Calculated properties

## CaIn [I4/mmm]
r2SCAN results
formation energy: -0.59 eV/atom

## Al1 Ce1 Ru1 [Pnma]
r2SCAN results
formation energy: -0.61 eV/atom

## Bi8 Co1 O32 V7 [P1]
r2SCAN results
formation energy: -1.96 eV/atom

## I2 S2 V1 [P-1]
r²SCAN+D4 results
formation energy: -0.60 eV/atom